Within r²SCAN+D4, triclinic C<sub>11</sub>H<sub>13</sub>ClN<sub>2</sub>O (space group P-1) (remark: doubtful) is found to have an effective mass of electrons of 5.14 m₀. Within DFT-HSE06, Al3B2Sb5 (space group I-4m2) (-3% biaxial strain in the (001) plane) is found to have a theoretical bandgap energy of 0.8 eV. Within HISS, orthorhombic Mo<sub>5</sub>Nb<sub>3</sub> (space group Imm2) is found to have a DOS near E<sub>F</sub> (about ±0.2 eV) of 0.392 states/eV per atom. Within DFT-PBEsol, orthorhombic ordered Ga<sub>0.25</sub>Al<sub>0.75</sub>P<sub>0.5</sub>Sb<sub>0.5</sub> (space group Amm2) (remark: without LO-TO splitting) is found to have a maximum zone-center phonon frequency (no LO-TO splitting) of 390 cm-1.